First-principles data

Crystal; System; Functional; Remark; Initial-state O 1s binding-energy shift (relative to its element's mean in the defect-free film) [eV]; Initial-state O 1s binding-energy shift (relative to the same atom without the defect) [eV]
amorphous InGaZnO4 with a low mass density of 4.75 g cm⁻³; "O atom (bonded to 2 In and 2 Zn; 3.29 Å from the defect) at interstitial H (charge -1; as a hydroxyl; nearest metals Ga at 2.4 Å, Zn at 2.5 Å, In at 2.5 Å, Zn at 3.0 Å and In at 3.0 Å)"; DFT-r2SCAN; "not checked against measurements; a learned potential made the glass; it may ionize in a larger cell; metals trap two of the electrons, and in HSE06 such forms are almost never as stable as charge +1; without the cell's charged background, about 0.2 eV higher per unit of positive charge; with the core hole its sign may differ"; -0.30; -0.20